Computed values

compound  symmetry  functional  average volume per atom [Å^3/atom]
Al₄ZrHf  F-43m  r2SCAN  17.3
Pt₃Pd₂Ni₄  C2/m  r2SCAN  13.4